crystal, system, functional, remark, IIR per cell (E ⊥ surface) [km/mol]
amorphous InGaZnO4 surface carrying 6.9 × 10¹⁴ OH/cm², "band of the bend of OH bonded to Ga and In (the highest in wavenumber of 3 such; one mode per cell) at the reacting site after the step O-H* + O-AlCl2* → (O)2AlCl* + HCl (earlier: AlCl3 monomer binds at O-H and loses Cl as HCl), supercell cross-section 1.2 nm²", r2SCAN+rVV10, "not checked against measurements; one small patch, and a learned potential made the glass; other bonds also changed, which the equation doesn't show; the product may have lower forms", 3.4
"SiO2(101) (α-cristobalite, 4.9 single silanols/nm²)", "band of the bend of OH bonded to Si (mixed with the Si-O stretch of OH bonded to Si; motion of the slab's own bonds; 3 modes per cell) at the reacting site before the step O-HfBr3* + H2O → O-HfBr2(OH)* + HBr (earlier: HfBr4 binds at O-H and loses Br as HBr), supercell cross-section 1.6 nm²", r2SCAN+rVV10, "not checked against measurements; less sure, as it couples to atoms that were held", 200
"hydroxylated α-Al2O3(0001), with 15.3 bridging OH per nm²", "band of the skeletal bend at C bonded to three C and Ru (mixed with the C-C stretch of CH2 bonded to two C; rock of CH3 bonded to C; the higher in wavenumber of 2 such; one mode per cell) at the reacting site after the step O-H* + Ru(EtCp)2 → O-Ru(EtCp)* + EtCpH, 1.4 nm² cell", DFT (PBEsol), not checked against measurements; the product may have lower forms, 12
H-terminated Si(110) (apart from the reaction site), "band of the Si-H stretch of SiH bonded to Ge and two Si (one mode per cell) beside the reacting site before the step SiH4(g) → SiH3* + H* (at two bonded surface atoms (bare Ge and bare Ge)), supercell cross-section 1.3 nm²", DFT (PBEsol), not checked against measurements, 8.6